First-principles data

Compound	Case	Method	Remark	Result
gaseous WHEt5	name: pentaethylhydridotungsten	B2GP-PLYP-D3(BJ)//ωB97X-D3(BJ)	not checked against measurements	adiabatic ionization energy (the cation is rearranged) 5.55 eV; vertical electron affinity 0.20 eV; adiabatic electron affinity (the anion is rearranged) 1.00 eV; anion vertical detachment energy (the anion is rearranged) 1.50 eV
gaseous NMe2	name: dimethylaminyl radical	B2GP-PLYP-D3(BJ)//ωB97X-D3(BJ)	not checked against measurements	adiabatic ionization energy (the cation is rearranged) 5.73 eV
gaseous AsMe2(NiPr2)	name: (diisopropylamino)dimethylarsine	ωB97M-V//ωB97X-D3(BJ)	not checked against measurements; the ion is at best metastable	adiabatic ionization energy 7.13 eV
gaseous Mo(vtms)(CO)3	name: tricarbonyl(vinyltrimethylsilane)molybdenum	ωB97M-V//ωB97X-D3(BJ)	not checked against measurements	adiabatic ionization energy 6.86 eV
gaseous Cr(CO)5(N2)	name: pentacarbonyl(dinitrogen)chromium	B2GP-PLYP-D3(BJ)//ωB97X-D3(BJ)	not checked against measurements	adiabatic ionization energy 8.96 eV
gaseous CrCpF	name: (cyclopentadienyl)fluorochromium	B2GP-PLYP-D3(BJ)//ωB97X-D3(BJ)	not checked against measurements	adiabatic ionization energy 6.97 eV; vertical electron affinity 0.42 eV; adiabatic electron affinity 0.90 eV; anion vertical detachment energy 1.42 eV
gaseous Pt(MeCp)	name: (methylcyclopentadienyl)platinum	CCSD(T)//ωB97X-D3(BJ)	-	adiabatic ionization energy 6.72 eV
gaseous Fe(CO)3(OH2)	name: aquatricarbonyliron	CCSD(T)//ωB97X-D3(BJ)	not checked against measurements; a large triples correction; spin-contaminated; a ground state's spin is unsure	adiabatic ionization energy 6.68 eV